Computed values

Ti4Pd7Ge6 in #229 / GGA-PBEsol / calculated band gap 0.00 eV
Ru2CoPdSi8 in #160, at 3 GPa / GGA-PBEsol / lattice constant a 3.762 Å / lattice constant c 41.55 Å / density 5.792 g/cm³ / mean distance to the nearest neighbour 2.361 Å / shortest distance from Si to its first shell of neighbours 2.221 Å / longest distance from Si to its first shell of neighbours 2.706 Å